- single O2 molecule in an interstitial position in amorphous InGaZnO4, relative to O2 in the gas phase, Fermi level at the CBM, averaged over positions next to voids: HISS (remark: a learned potential made the glass; not checked against measurements, and a related check on crystals missed; without dispersion) formation energy of the defect in the 0 charge state 0.94 eV, formation energy of the defect in the -1 charge state -0.36 eV, formation energy of the defect in the -2 charge state -1.16 eV
- CH3C(C)CH3 on the (110) surface of molybdenum: optB88-vdW//rev-vdW-DF2 (remark: the same calculation in rev-vdW-DF2 missed its lab check) energy of formation from CH4(g) and H2(g) 2.27 eV
- COOH on the (10-11) surface of ruthenium: RPBE//rev-vdW-DF2 (remark: the same calculation in rev-vdW-DF2 missed its lab check) formation energy taking H2O(g), CH4(g) and H2(g) as reference states 1.81 eV
- CHCO adsorbed on Rh(111): optB88-vdW//rev-vdW-DF2 (remark: the same calculation in rev-vdW-DF2 missed its lab check) formation energy taking CH4(g), H2O(g) and H2(g) as reference states 2.41 eV
- a-In-Zn-O (In:Zn = 1:3) containing an F_i defect, mean over sites, Fermi level at the conduction band minimum, against ½F2: DD-PBE0 (remark: a learned potential made the glass; not checked against measurements) formation energy of the defect in the -1 charge state -3.06 eV
- atomic Ti adsorbed on Si-terminated C49-TiSi2(021) (axes a < c < b): optB88-vdW//rev-vdW-DF2 (remark: the same calculation in rev-vdW-DF2 missed its lab check) formation energy relative to the Ti bulk phase -0.43 eV
- ZnF on the (111) surface of iridium: rev-vdW-DF2 (remark: this method missed its lab check) ΔEf (vs. Zn(s), HF(g), H2(g)) -1.13 eV